{"formula": "gas-phase ion-pair formation e⁻ + MoO2(acac)2 → MoO(acac)2⁺ + O⁻ + e⁻", "case": "acac: acetylacetonato", "xc": "PBE0-D3(BJ)//ωB97X-D3(BJ)", "remark": "not checked against measurements", "thermochemical threshold at 0 K [eV]": 9.22}
{"formula": "gas-phase dissociative electron attachment e⁻ + AsH2(OEt) → AsH(OEt) + H⁻", "xc": "B2GP-PLYP-D3(BJ)//ωB97X-D3(BJ)", "remark": "not checked against measurements", "thermochemical threshold at 0 K [eV]": 2.39}
{"formula": "reaction CoOF(g) + e⁻ → CoO⁺(g) + F(g) + 2e⁻", "xc": "ωB97M-V//ωB97X-D3(BJ)", "remark": "not checked against measurements", "thermochemical threshold at 0 K [eV]": 13.62}
{"formula": "gas-phase dissociative electron attachment e⁻ + TiCl4(SMe2) → TiCl3(SMe2)⁻ + Cl", "xc": "PBE0-D3(BJ)//ωB97X-D3(BJ)", "remark": "not checked against measurements", "thermochemical threshold at 0 K [eV]": 1.62}
{"formula": "gas-phase dissociative ionization e⁻ + Ru(allyl)2(cod) → Ru(allyl)2⁺ + cod + 2 e⁻", "case": "cod: 1,5-cyclooctadiene", "xc": "ωB97M-V//ωB97X-D3(BJ)", "remark": "not checked against measurements", "thermochemical threshold at 0 K [eV]": 8.80}
{"formula": "electron-induced heterolytic cleavage WOBr4 → WOBr3⁺ + Br⁻ in the gas phase", "xc": "ωB97M-V//ωB97X-D3(BJ)", "remark": "not checked against measurements", "thermochemical threshold at 0 K [eV]": 6.59}
{"formula": "the gas-phase ion-pair formation e⁻ + BH(NMe2)2 → BH(NMe2)⁺ + NMe2⁻ + e⁻", "xc": "B2GP-PLYP-D3(BJ)//ωB97X-D3(BJ)", "remark": "not checked against measurements", "thermochemical threshold at 0 K [eV]": 10.60}
{"formula": "gas-phase dissociative electron attachment e⁻ + SiMe4 → SiMe3 + CH3⁻", "xc": "CCSD(T)//ωB97X-D3(BJ)", "remark": "not checked against measurements", "thermochemical threshold at 0 K [eV]": 3.88}
{"formula": "Cl-loss channel forming ZrH3⁻ in DEA to gaseous ZrH3Cl", "xc": "PBE0-D3(BJ)//ωB97X-D3(BJ)", "remark": "not checked against measurements; a ground state's spin is unsure", "thermochemical threshold at 0 K [eV]": 4.45}
{"formula": "the gas-phase ion-pair formation e⁻ + c-C4H2F6 → C4HF6⁺ (SMILES FC1(F)[CH]C(F)(F)C1(F)F) (rearranged) + H⁻ + e⁻", "case": "parent molecule: 1,1,2,2,3,3-hexafluorocyclobutane", "xc": "PBE0-D3(BJ)//ωB97X-D3(BJ)", "remark": "not checked against measurements", "thermochemical threshold at 0 K [eV]": 12.09}
{"formula": "gas-phase dissociative ionization e⁻ + GeMe3(NH2) → GeMe3 + NH2⁺ + 2 e⁻", "xc": "ωB97M-V//ωB97X-D3(BJ)", "remark": "not checked against measurements", "thermochemical threshold at 0 K [eV]": 14.90}
{"formula": "the gas-phase dissociative electron attachment e⁻ + AsH2Ph → AsHPh + H⁻", "xc": "CCSD(T)//ωB97X-D3(BJ)", "remark": "not checked against measurements", "thermochemical threshold at 0 K [eV]": 2.24}
{"formula": "I-loss channel forming SnHI⁻ in DEA to gaseous SnHI2", "xc": "ωB97M-V//ωB97X-D3(BJ)", "remark": "not checked against measurements", "thermochemical threshold at 0 K [eV]": -0.31}
{"formula": "gas-phase dissociative electron attachment e⁻ + nPrCHO → CH3CH2CH2CO⁻ + H", "case": "parent molecule: butanal", "xc": "ωB97M-V//ωB97X-D3(BJ)", "remark": "not checked against measurements", "thermochemical threshold at 0 K [eV]": 3.33}
{"formula": "gas-phase ion-pair formation e⁻ + IrMe(CO) → IrMe⁻ + CO⁺ + e⁻", "xc": "ωB97M-V//ωB97X-D3(BJ)", "remark": "not checked against measurements", "thermochemical threshold at 0 K [eV]": 15.12}
{"formula": "gas-phase dissociative ionization e⁻ + WCp(CO)2(NO) → W(CO)2(NO) + Cp⁺ + 2 e⁻", "xc": "B2GP-PLYP-D3(BJ)//ωB97X-D3(BJ)", "remark": "not checked against measurements; spin-contaminated", "thermochemical threshold at 0 K [eV]": 14.39}
{"formula": "electron-induced heterolytic cleavage PbO2 → PbO⁺ + O⁻ in the gas phase", "xc": "ωB97M-V//ωB97X-D3(BJ)", "remark": "not checked against measurements; unsure, as CCSD(T) disagrees", "thermochemical threshold at 0 K [eV]": 9.08}
{"formula": "gas-phase EI fragmentation pathway RuI(CO) + e⁻ → Ru(CO) + I⁺ + 2e⁻", "xc": "ωB97M-V//ωB97X-D3(BJ)", "remark": "not checked against measurements; includes a large, rough spin-orbit shift; a ground state's spin is unsure", "thermochemical threshold at 0 K [eV]": 12.71}
{"formula": "the gas-phase ion-pair formation e⁻ + MoCpCl(CO)2 → MoCl(CO)2⁺ + Cp⁻ + e⁻", "xc": "PBE0-D3(BJ)//ωB97X-D3(BJ)", "remark": "not checked against measurements; a ground state's spin is unsure", "thermochemical threshold at 0 K [eV]": 10.10}
{"formula": "gas-phase dissociative ionization e⁻ + Hf(SiMe3)Cl3 → HfCl3⁺ + SiMe3 + 2 e⁻", "xc": "r2SCAN-D4//ωB97X-D3(BJ)", "remark": "not checked against measurements", "thermochemical threshold at 0 K [eV]": 10.30}
{"formula": "electron-induced heterolytic cleavage RuI2 → RuI⁺ + I⁻ in the gas phase", "xc": "CCSD(T)//ωB97X-D3(BJ)", "remark": "not checked against measurements", "thermochemical threshold at 0 K [eV]": 7.58}
{"formula": "gas-phase dissociative electron attachment e⁻ + CaMe → Ca + CH3⁻", "xc": "CCSD(T)//ωB97X-D3(BJ)", "remark": "not checked against measurements", "thermochemical threshold at 0 K [eV]": 1.34}
{"formula": "gas-phase dissociative ionization e⁻ + Co(EtCp) → Co + EtCp⁺ + 2 e⁻", "xc": "CCSD(T)//ωB97X-D3(BJ)", "remark": "not checked against measurements; a ground state's spin is unsure", "thermochemical threshold at 0 K [eV]": 11.38}
{"formula": "gas-phase dissociative electron attachment e⁻ + SiH3(StBu) → SiH2(StBu)⁻ + H", "xc": "CCSD(T)//ωB97X-D3(BJ)", "remark": "not checked against measurements", "thermochemical threshold at 0 K [eV]": 2.04}